r²SCAN gives tetragonal BaAu₂GaGe [P4/nmm] a DOS near EF (about ±0.2 eV) of 0.429 states/eV per atom.
r²SCAN gives orthorhombic CaS₂ [Immm] an atomic volume of 23 Å³ per atom.